Measurements on Sc2O3 (Ia-3) find a band gap of 5.7 eV. Calculations on cubic scandium sesquioxide with DD-RSH-CAM yield a calculated E_g (DD-RSH-CAM) of 7.24 eV. With r2SCAN meta-GGA, we obtain for the (001) surface of CaBiTaO5 (space group P1) a specific surface energy of 0.81 J/m^2.